| crystal | space group | theory | result |
|---|---|---|---|
| Na2LaHgF8 | P-1 | DFT (r2SCAN) | Hg–F nearest-neighbor distance 2.08 angstrom; Na–F nearest-neighbor distance 2.32 angstrom; La–F nearest-neighbor distance 2.35 angstrom |
| RbK2Te3 | Cmcm | r²SCAN+rVV10 | Te–Te nearest-neighbor distance 3.05 angstrom; K–Te nearest-neighbor distance 3.41 angstrom; Rb–Te nearest-neighbor distance 3.59 angstrom |
| Cs2Mg3AcF12 | R-3m | DFT (r2SCAN) | Mg–F nearest-neighbor distance 1.97 angstrom; Ac–F nearest-neighbor distance 2.49 angstrom; Cs–F nearest-neighbor distance 2.89 angstrom |
| FrBaNbS4 | P2_1/m | r²SCAN+rVV10 | Nb–S nearest-neighbor distance 2.26 angstrom; Ba–S nearest-neighbor distance 3.18 angstrom; Fr–S nearest-neighbor distance 3.58 angstrom |
| C6H6NO6PZn | P21/m | r²SCAN+rVV10 | Zn–O nearest-neighbor distance 2.03 angstrom |
| PbSn3Po4 | Cmmm | r²SCAN+rVV10 | Sn–Po nearest-neighbor distance 3.22 angstrom; Pb–Po nearest-neighbor distance 3.28 angstrom |
| Mg7Sn | P-6m2 | DFT (r2SCAN) | Mg–Mg nearest-neighbor distance 3.14 angstrom; Mg–Sn nearest-neighbor distance 3.17 angstrom |
| Tl2UBr6 | P-1 | r²SCAN+rVV10 | U–Br nearest-neighbor distance 2.76 angstrom; Tl–Br nearest-neighbor distance 3.35 angstrom |